Compound & Symmetry & Method & Result \\
\hline
RuMnCoO$_{6}$ & P4$_{2}$nm, no. 102 & r²SCAN+U & magnetic moment on the manganese atom 2.56 μB; magnetic moment on the ruthenium atom -0.53 μB \\
PaLiRbBr$_{6}$ & P$\bar{3}$1c, no. 163 & r²SCAN+rVV10 & magnetic moment on the protactinium atom 0.97 μB \\
TcCr$_{2}$AsO$_{6}$ & P1, no. 1 & r²SCAN+U & magnetic moment on the technetium atom -1.40 μB \\
AlFeLiF$_{6}$ & P4$_{2}$nm, no. 102 & r²SCAN+U & magnetic moment on the iron atom 3.48 μB \\
Rh$_{2}$CoFe$_{5}$ & I4/mmm, no. 139 & DFT-r2SCAN & magnetic moment on the cobalt atom 1.98 μB; magnetic moment on the rhodium atom 0.98 μB \\
GdPt2 & Fd-3m & DFT-r2SCAN & magnetic moment on the gadolinium atom 7.11 μB; magnetic moment on the platinum atom -0.06 μB \\
Pt$_{2}$Pd$_{2}$Ni & I4/mmm, no. 139 & DFT-r2SCAN & magnetic moment on the nickel atom 1.11 μB; magnetic moment on the palladium atom 0.27 μB; magnetic moment on the platinum atom 0.38 μB \\
cubic Pu$_{2}$O$_{3}$ & - & DFT-r2SCAN & magnetic moment on the oxygen atom -0.05 μB \\
Np$_{3}$NiK$_{2}$O$_{12}$ & C2/m, no. 12 & DFT-r2SCAN & magnetic moment on the nickel atom 1.59 μB \\
Mn$_{2}$LaSi$_{2}$B & P4/mmm, no. 123 & DFT-r2SCAN & magnetic moment on the manganese atom 2.70 μB; magnetic moment on the silicon atom -0.11 μB; magnetic moment on the boron atom -0.29 μB \\
RbTcP$_{2}$O$_{8}$ & C2/m, no. 12 & DFT-r2SCAN & magnetic moment on the technetium atom 1.19 μB \\
Sn$_{3}$CoZr$_{5}$ & P6$_{3}$/mcm, no. 193 & DFT-r2SCAN & magnetic moment on the cobalt atom 1.60 μB; magnetic moment on the tin atom 0.03 μB \\
FeMnSi$_{2}$ & Fm$\bar{3}$m, no. 225 & DFT-r2SCAN & magnetic moment on the manganese atom 0.23 μB; magnetic moment on the iron atom 0.30 μB \\
RuPuB$_{2}$ & Pnma, no. 62 & DFT-r2SCAN & magnetic moment on the plutonium atom 4.20 μB; magnetic moment on the ruthenium atom -0.25 μB; magnetic moment on the boron atom -0.04 μB \\
Ni$_{3}$Co$_{2}$La & Cmmm, no. 65 & DFT-r2SCAN & magnetic moment on the lanthanum atom -0.16 μB; magnetic moment on the cobalt atom 1.87 μB \\
PuAgNaS$_{3}$ & P2$_{1}$/m, no. 11 & DFT-r2SCAN & magnetic moment on the silver atom -0.04 μB; magnetic moment on the plutonium atom 4.06 μB \\
Mg2FeRuO6 & R3 & r²SCAN+U & magnetic moment on the iron atom 3.85 μB; magnetic moment on the ruthenium atom -1.46 μB \\
UHSeBr & R3m & r²SCAN+rVV10 & magnetic moment on the uranium atom 1.67 μB; magnetic moment on the selenium atom -0.11 μB; magnetic moment on the bromine atom -0.04 μB \\
CrScF$_{5}$ & P2$_{1}$/c, no. 14 & r²SCAN+U & magnetic moment on the chromium atom 3.06 μB \\
ScNi8 & I4/mmm & DFT-r2SCAN & magnetic moment on the scandium atom -0.14 μB \\
AuNi$_{2}$Sr$_{2}$ & Immm, no. 71 & DFT-r2SCAN & magnetic moment on the nickel atom 0.06 μB \\
ZnCrF6 & R-3 & r²SCAN+U & magnetic moment on the chromium atom 1.65 μB \\
PuAgSrS$_{3}$ & Cmcm, no. 63 & DFT-r2SCAN & magnetic moment on the plutonium atom 4.76 μB \\
Np$_{2}$AsON & P3m1, no. 156 & DFT-r2SCAN & magnetic moment on the arsenic atom -0.19 μB; magnetic moment on the oxygen atom -0.05 μB; magnetic moment on the nitrogen atom -0.20 μB \\
NpB$_{3}$H$_{12}$ & Fm$\bar{3}$c, no. 226 & DFT-r2SCAN & magnetic moment on the neptunium atom 3.42 μB \\
C10H6Br2Cl2CuF2N2 & P21/c & r²SCAN+rVV10 & magnetic moment on the copper atom 0.58 μB; magnetic moment on the nitrogen atom 0.05 μB; magnetic moment on the chlorine atom 0.09 μB \\
PuBrCl$_{3}$ & Cmcm, no. 63 & r²SCAN+rVV10 & magnetic moment on the plutonium atom 3.91 μB; magnetic moment on the bromine atom -0.10 μB \\
IrNiLiO$_{4}$ & Imma, no. 74 & r²SCAN+U & magnetic moment on the nickel atom 1.56 μB; magnetic moment on the iridium atom -0.78 μB \\
Al$_{5}$Mn$_{2}$Zr & I4/mmm, no. 139 & DFT-r2SCAN & magnetic moment on the manganese atom 2.93 μB \\
VMnF$_{6}$ & P$\bar{1}$, no. 2 & r²SCAN+U & magnetic moment on the manganese atom 4.18 μB; magnetic moment on the vanadium atom 0.89 μB \\
NiVNb & Imma, no. 74 & DFT-r2SCAN & magnetic moment on the niobium atom 0.07 μB; magnetic moment on the vanadium atom 0.32 μB; magnetic moment on the nickel atom 0.36 μB \\
PuAc$_{3}$K$_{4}$S$_{8}$ & R$\bar{3}$m, no. 166 & r²SCAN+rVV10 & magnetic moment on the plutonium atom 4.78 μB \\